Calculations on RbPaBr5 (space group C2/c, No. 15) with r2SCAN+rVV10 yield an absolute value of the spin moment μ_S at the Pa site (SOC included) of 0.89 Bohr magnetons.
With r2SCAN+U, we obtain for Mn3W(PO4)6 (space group R3, No. 146) an absolute value of the spin moment μ_S at the Mn site (SOC included) of 2.57 Bohr magnetons and a total spin magnetic moment with spin-orbit coupling of 3.00 μB per formula unit.
Calculations on Ni3Co2Te8 (space group C2/m, No. 12) with r2SCAN yield an absolute value of the spin moment μ_S at the Co site (SOC included) of 0.36 Bohr magnetons.
Calculations on CsPuSeF2 (space group Cmcm) with r2SCAN+rVV10 yield an absolute value of the spin moment μ_S at the Pu site (SOC included) of 4.02 Bohr magnetons and a total spin magnetic moment with spin-orbit coupling of 4.84 μB per formula unit.
Calculations on Tl2MnBrCl3 (space group Immm) with r2SCAN+U+rVV10 yield an absolute value of the spin moment μ_S at the Mn site (SOC included) of 4.41 Bohr magnetons.
With r2SCAN+rVV10, we obtain for USnF6 (space group P2/c) an absolute value of the spin moment μ_S at the U site (SOC included) of 1.56 Bohr magnetons and a total spin magnetic moment with spin-orbit coupling of 1.88 μB per formula unit.
With r2SCAN+rVV10, we obtain for Rb3Tl2US6 (space group C2/m, No. 12) an absolute value of the spin moment μ_S at the U site (SOC included) of 0.41 Bohr magnetons and a total spin magnetic moment with spin-orbit coupling of 0.90 μB per formula unit.
Calculations on TaVC2 (space group R-3m, No. 166) with r2SCAN yield an absolute value of the spin moment μ_S at the V site (SOC included) of 0.55 Bohr magnetons.
With r2SCAN+rVV10, we obtain for PuCl2F2 (space group Cmmm, No. 65) an absolute value of the spin moment μ_S at the Pu site (SOC included) of 3.25 Bohr magnetons and a total spin magnetic moment with spin-orbit coupling of 3.85 μB per formula unit.
Calculations on Rb3HgMn2Cl9 (space group P-3m1, No. 164) with r2SCAN+U+rVV10 yield an absolute value of the spin moment μ_S at the Mn site (SOC included) of 4.44 Bohr magnetons.
Calculations on K2MnU3O12 (space group R-3m, No. 166) with r2SCAN+U yield an absolute value of the spin moment μ_S at the Mn site (SOC included) of 2.59 Bohr magnetons.
Calculations on Ag3UBr2F6 (space group C2/m, No. 12) with r2SCAN+U yield an absolute value of the spin moment μ_S at the U site (SOC included) of 0.82 Bohr magnetons and a total spin magnetic moment with spin-orbit coupling of 0.94 μB per formula unit.
Calculations on CuHg(SeO3)2 (space group P21/c, No. 14) with r2SCAN yield an absolute value of the spin moment μ_S at the Cu site (SOC included) of 0.67 Bohr magnetons.
With r2SCAN, we obtain for CrTa3Se6 (space group P6322, No. 182) an absolute value of the spin moment μ_S at the Cr site (SOC included) of 3.19 Bohr magnetons and a total spin magnetic moment with spin-orbit coupling of 3.09 μB per formula unit.
Calculations on Pd8Au3 (space group C2/m, No. 12) with r2SCAN yield an absolute value of the spin moment μ_S at the Pd site (SOC included) of 0.17 Bohr magnetons and a total spin magnetic moment with spin-orbit coupling of 1.33 μB per formula unit.
With r2SCAN+U, we obtain for Sr3CuTa2O9 (space group C2/m) an absolute value of the spin moment μ_S at the Cu site (SOC included) of 0.75 Bohr magnetons.